Simulation summary

formula; space group; functional; result
RhCu9Al8; P-3m1; r2SCAN; "signed distance to the hull of all other phases (positive above) 28 meV atom⁻¹; density of states at the Fermi level 0.21 per eV per atom"
CaTa2O6; Pmc21; r2SCAN; signed distance to the hull of all other phases (positive above) 29 meV atom⁻¹